First-principles data

CTe$_{2}$ in Ibam, initial space group C2/c | MS-PBEl (remark: doubtful: it includes the strain energy of another functional's geometry) | energy per atom referenced to the Ibam structure -0.510 meV per atom